When TiNbN2 (space group Pmm2) is calculated with WC (remark: doubtful: it includes the strain energy of another functional's geometry), the formation energy is -1.4 eV/atom.
When Ca2NaKI2Br4 (space group Amm2) is calculated with DFT (LDA) (remark: doubtful: it includes the strain energy of another functional's geometry), the formation energy is -2.0 eV/atom.
When Pt4Ti4Ge3Si (space group Amm2) is calculated with DFT-PBEsol, the formation energy is -0.9 eV/atom.
When CsRbLi2Te2 (space group P4mm) is calculated with DFT-HSE06, the formation energy is -1.2 eV/atom.
When SnRhHfLi (space group F-43m) is calculated with DFT (LDA), the formation energy is -0.8 eV/atom.
When GaIrRuHf (space group F-43m) is calculated with PET-OMAD-S (machine-learned potential), the formation energy is -0.8 eV/atom.
When Ti3RhMnCo (space group I4/mmm) is calculated with DFT (LDA) (remark: doubtful: it includes the strain energy of another functional's geometry), the formation energy is -0.6 eV/atom.
When PbCsCl3 (space group Cmcm) is calculated with DFT-HSE06, the formation energy is -1.6 eV/atom.
When Li6AsP (space group P-6m2) is calculated with DFT-PBEsol, the formation energy is -0.7 eV/atom.
When AgPtMg2 (space group P4/mmm) is calculated with LAK (remark: doubtful: it includes the strain energy of another functional's geometry), the formation energy is -0.5 eV/atom.
We ran DFT-r2SCAN on Y3Te2Se (space group P-3m1) and found that its formation energy is -1.7 eV/atom.
We ran PBEsol+D3(BJ) on InB4NSb4 (space group R3m) and found that its formation energy is 0.2 eV/atom.
When In2GaSbTe6 (space group Pm) is calculated with r2SCAN+rVV10, the formation energy is -0.3 eV/atom.
When VNb2Si2 (space group P4/mbm) is calculated with DFT-PBEsol, the formation energy is -0.7 eV/atom.
We ran optB88-vdW on BiSnSe3 (space group R-3) (remark: doubtful: it includes the strain energy of another functional's geometry) and found that its formation energy is -0.3 eV/atom.
When HgCu2GeSe3Te (space group Cm) is calculated with DFT-HSE06, the formation energy is -0.3 eV/atom.
When GaAlTl4La6 (space group C2/m) is calculated with PBEsol+D3(BJ) (remark: doubtful: it includes the strain energy of another functional's geometry), the formation energy is -0.4 eV/atom.
We ran PET-OMat-S (machine-learned potential) on CrRb2H5 (space group P4/mmm) (remark: not the ground state) and found that its formation energy is -0.1 eV/atom.
When AlGa2ScN4 (space group Pmm2) is calculated with N12, the formation energy is -0.8 eV/atom.
We ran AM05 on PbCs2F2Cl2 (space group I4/mmm) (remark: doubtful: it includes the strain energy of another functional's geometry) and found that its formation energy is -2.1 eV/atom.
When RhAg (space group Pm-3m) is calculated with optB88-vdW, the formation energy is 0.4 eV/atom.
Experiment gives Cu3Si (phase not stated) a formation enthalpy of -13.6 kJ/mol. We ran DFT (LDA) on Cu3Si (space group P6_3/mmc) and found that its formation energy is -0.1 eV/atom.
We ran PET-MAD-S 1.6 (machine-learned potential) on ZnInF3 (space group Pm-3m) and found that its formation energy is -2.3 eV/atom.
We ran r2SCAN+D3(BJ) on Sr3AsCl3 (space group Pm-3m) and found that its formation energy is -2.4 eV/atom.